Simulation summary

Crystal  Space group  Case  Method  Remark  Result
bilayer Al2Te3 in the α-In2Se3 structure with oppositely polarized layers (octahedral sides inward, AbBcA BaCcB stacking)  -  atomic planes listed from the bottom, A/B/C for anions and a/b/c for cations  rev-vdW-DF2  not checked against measurements  E_VBM − E_vac (top side) -4.376 eV; conduction-band minimum (CBM) measured from the upper-surface vacuum level -3.636 eV
reaction MoI4* → MoI3* + I* on Si-terminated tetragonal MoSi2(112) precovered with 4.0 N(CH3)2 per nm²  -  slab area 1.24 × 10⁻¹⁴ cm² per cell  harmonic transition-state theory on optB88-vdW//rev-vdW-DF2  the same calculation in rev-vdW-DF2 missed its lab check on clean surfaces' barriers; it may split as it lands; the saddle has no imaginary mode on a rigid slab; the layer rearranges into a higher form than its reference, and a lower one may exist; may be too fast, as any rise to the separated fragments isn't counted  log10(k_1/s⁻¹), forward step, T = 200 °C 1.6; log10(k_1/s⁻¹), forward step, T = 300 °C 3.4; log10(k_1/s⁻¹), forward step, T = 400 °C 4.7
hexagonal Co (cobalt)  P63/mmc, hexagonal  randomly located boron interstitial defects (B_i), concentration of 12.0 per 100 lattice sites, magnetic moments initialized parallel, no lattice vibrations, isotropic average, spin-up and spin-down channels conducting in parallel  r2SCAN + Kubo-Greenwood on PBEsol geometries  not checked against measurements; spin mixing could raise it; functionals differ widely on it; from only two cells; many defects may have changed form on relaxing; a cell changed shape, which a film might not allow; this functional tends to overestimate metals' moments  residual resistivity ρ_0 60.4 μΩ-cm; concentration-normalised residual resistivity of the defects 5.0 μΩ cm per % of sites
initially bare tetragonal SrTiO3(001), TiO2-ended, after adsorbing 14.9 HCl per nm²  -  1.21 nm² cell  r2SCAN+rVV10  a rebuilt layer, which a real surface needn't reach  highest occupied state of the slab's upper half relative to the vacuum level -8.11 eV; conduction band edge of the slab's upper half on the absolute (vacuum) scale -5.67 eV
SiO2(101) (α-cristobalite, 4.9 single silanols/nm²)  -  band of the antisymmetric Mo-Cl stretch of Cl bonded to Mo (one mode per cell) at the reacting site after the step O-MoCl4* + H2S → O-MoCl3(SH)* + HCl (earlier: MoCl5 binds at O-H and loses Cl as HCl), computational cell 1.6 nm² in area  rev-vdW-DF2  the product may have lower forms  mean length of the bonds involved in the stretch 2.297 Å
first transition state in the aqueous oxidation of the Si-C bond of Si(OSiH3)(OH)2-CH3 (a cluster model of a low-k organosilicate) by peracetic acid  -  3 further explicit waters, etchant at 1 mol/L, multistep oxidation; at this point: Si-O forms and 4 H transfers  B3LYP-D4/C-PCM  -  length of the Si–C bond to the leaving group 1.853 Å; absolute value of the imaginary frequency 100 cm-1; r(Si–O, forming) 2.337 Å; entering group–reaction centre–leaving group angle 87 deg
the reaction Ni(dmap)2* → Ni(dmap)* + dmap* on Al/Ni-terminated NiAl(110) precovered with 1.2 dmap per nm²  -  1.64 nm² cell, dmap: 1-dimethylamino-2-propoxide  harmonic transition-state theory on r2SCAN+rVV10//rev-vdW-DF2  the same calculation in rev-vdW-DF2 missed its lab check on clean surfaces' barriers; the layer has a lower arrangement that the search missed; the search may have missed a lower arrangement of the layer; any barrier to entering the layer is left out; may be too fast, as any rise to the separated fragments isn't counted; DFT didn't follow the whole path  log₁₀ of the reaction probability per gas-surface collision at 300 °C, without blocking by the layer 0.0
F absorbed interstitially beneath the Si/Ti mixed-terminated (131) surface of C54-type TiSi2  -  axes a < b < c, the most weakly bound atom of an adsorbed layer of 5.4 F atoms/nm² (4 per cell), with the others left on the surface, most stable site up to 2.15 Å deep  r2SCAN+rVV10 on rescaled rev-vdW-DF2 geometries  the same calculation in rev-vdW-DF2 missed its lab check on pure metals  energy relative to adsorbed F 2.42 eV
clean W(110) surface  -  band of the antisymmetric C-H stretch of CH3 bonded to Si and W (2 modes per cell) at the reacting site after the step SiMe3(NMe2) → SiMe3* + NMe2*, computational cell 1.1 nm² in area  r2SCAN+rVV10  such values missed their lab check in r2SCAN+rVV10; the product may have lower forms  harmonic band position averaged over modes with intensities as weights 3100 cm-1; Morse estimate of the anharmonic vibrational wave number 2968 cm-1; harmonic frequency of the deuterated isotopologue (D replacing H) 2298 cm-1
Ni(CH2CHCH2)2 on nickel-terminated δ-Ni2Si(100) (axes b < a < c) with a pre-existing iodine coverage of 4.8 atoms per nm²  -  slab area 1.05 × 10⁻¹⁴ cm² per cell  RPBE//rev-vdW-DF2  the same calculation in rev-vdW-DF2 missed its lab check on clean surfaces; close to its periodic image, so may depend on the cell's size  adsorption energy (negative values indicate binding) 1.23 eV
Si-H bond scission in SiF3-H by HF2⁻ with NH4⁺ in water  -  associative mechanism, not the lowest pathway located, 3 additional explicit waters, preformed etchant complex at 1 mol/L  PBE0-D3(BJ)/SMD//B3LYP-D4  this method missed its lab check; rough, as a constrained structure stands in for a saddle  Gibbs energy of activation at 25 °C taken as the largest increase from the reactants or any preceding minimum 34.3 kJ/mol
monoclinic Al7BN8  Cm, monoclinic  rhenium dopant on an aluminum site (Re_Al), chemically ordered alloy, 4b position with a first shell of 4 N at a mean radius of 1.90 Å, each μ fixed at its elemental-phase value  rev-vdW-DF2 with HSE06 band edges  not checked against measurements  formation energy ΔE_f with the Fermi level at the center of the bandgap 6.08 eV; ground-state defect charge for E_F − E_V = E_g/2 1 e
polar orthorhombic (Pca21) ZrO2 with Tb on 18.8% of the cation sites and compensating vacancies on 4.69% of the O sites  -  stress-free, one quasi-random Zr26Tb6O61 cell  r2SCAN+rVV10  the polar phase is strongly distorted; a more distorted form of the stress-free polar phase is lower  V/N_cation 34.87 Å³; mean polar off-site displacement of the anion sublattice from fluorite 0.185 Å
zinc-blende ZnS  -  fluorine interstitial (F_i)  DD-RSH-CAM  -  nearest-neighbour F–S distance, charge state +1 1.65 Å; nearest-neighbour F–Zn distance, charge state -1 2.15 Å
N-covered Cu(111) surface  -  5.9 N atoms per nm²  BEEF-vdW on rescaled rev-vdW-DF2 geometries  the same calculation in rev-vdW-DF2 missed its lab check on pure metals; metastable, as a structure with two adatoms bonded lies lower  mean adsorption energy per N atom, N taken from gaseous NH3 minus 3/2 H2, negative if exothermic 2.28 eV
missing oxygen atom in amorphous In-Ti oxide with an In-to-Ti atomic ratio of 5:1  -  averaged over 4 O sites, each coordinated by 4 In  HSE  a learned potential made the glass; not checked against measurements  E_m,min for one vacancy hop, q = +2 0.54 eV
monoclinic zirconia  P21/c, monoclinic  gold dopant on a zirconium site (Au_Zr), M_tot = 0 μ_B at q = +1, M_tot = 1 μ_B at q = 0  HSE  one charge is never the lowest (negative U); from an extrapolated curve; such values missed their lab check  E_rel (q = +1, from the q = 0 geometry) 3.40 eV
the gas-phase reaction In(Me-amd)3 + H2O → In(OH)(Me-amd)2 + HMe-amd  -  Me-amd: N,N'-dimethylacetamidinato  ωB97M-V//PBE0-D3(BJ)  not checked against measurements  Gibbs free energy change of the reaction at 298 K and 1 bar 18 kJ/mol; Gibbs free energy change of the reaction at 500 K and 1 bar 5 kJ/mol; Gibbs free energy change of the reaction at 700 K and 1 bar -9 kJ/mol
reaction MoH2(cyclo[CCHCHCHCH])(Cp)* → MoH2(Cp)* + cyclo[CCHCHCHCH]* on Mo(111)  -  -  harmonic transition-state theory on r2SCAN+rVV10//rev-vdW-DF2  the same calculation in rev-vdW-DF2 missed its lab check on barriers; an adsorbate's ring lies on the surface, and has nearly left its metal  log10(k_1/s⁻¹), forward step, T = 200 °C 6.5; log10(k_1/s⁻¹), forward step, T = 300 °C 7.7; log10(k_1/s⁻¹), forward step, T = 400 °C 8.4
monoclinic HfO2  P21/c  Ba on Hf's site next to Ti on Hf's site, in its lowest form at each charge  DD-r2SCAN  not checked against measurements  relaxation volume in charge state -2 with the Fermi level at the valence band maximum 19.3 Å³; relaxation volume ΔV_rel of the -2 charge state, Fermi energy at the conduction band edge 16.8 Å³; biaxial strain coefficient of the formation energy ((001) plane, tensile strain positive) in charge state -2, Fermi energy at the valence-band maximum -278 meV/%; dE_f/dε (uniaxial stress ∥ [100], tensile ε > 0, q = -2, E_F = E_VBM) -190 meV/%
water-induced Al–N bond scission in aqueous AlF2(H2O)-NHAl(OH)2(H2O) (a molecular model of AlN)  -  neat H₂O, hydrolytic route, 3 added explicit H₂O  r2SCAN-D4/SMD//B3LYP-D4  this method missed its lab check; includes the metal's uptake of water; the metal may hold too few waters; forms with a further bridge, which can be much lower, were left out  free energy of the pre-reaction complex with respect to the isolated reactants at 25 °C -28.5 kJ/mol; Gibbs free energy of activation for Al–N bond cleavage at 25 °C relative to the separated reactants 28.4 kJ/mol; relative Gibbs energy of the post-reaction complex (25 °C, separated reactants as zero) -70.0 kJ/mol
Ge(100)-(2×1) with Cl-saturated dimers (1 Cl on each dimer Ge)  -  one impact of a neutral 50 eV Ar atom, θ_i = 0°, aim point 0.1 Å off the centre of the largest gap between the top atoms, impact parameters 0.09 Å to Ge (2.6 Å below the top) and 1.91 Å to Ge (4.0 Å below the top), T = 0 K, depth zero at the host's topmost atom and positive inward  r2SCAN molecular dynamics  one trajectory, not a mean  PE gain (t = 216.4 fs) 13.05 eV; PE gain (t = 342.4 fs) 12.33 eV
amorphous InGaZnO4 with 6.9 OH per nm²  -  band of the antisymmetric N-C stretch of CH2 bonded to C and N (mixed with the rock of CH3 bonded to C; one mode per cell) at the reacting site before the step O-H* + O-SiH2(NEt2)* → (O)2SiH2* + HNEt2 (earlier: SiH2(NEt2)2 binds at O-H and loses NEt2 as HNEt2), 1.2 nm² cell  r2SCAN+rVV10  not checked against measurements; one small patch, and a learned potential made the glass  IR intensity per cell from the dynamic dipole normal to the surface 15 km/mol
Ca-doped monoclinic Hf0.25Zr0.75O2 (P21/c) with Ca on 6.25% of cation sites and charge-compensating vacancies on 3.12% of O sites  -  0 GPa, Zr23Hf7Ca2O62 quasirandom supercell, single configuration  r2SCAN+rVV10  -  effective coordination number of O 3.4; average bond distance of O to its bonded neighbors 2.139 Å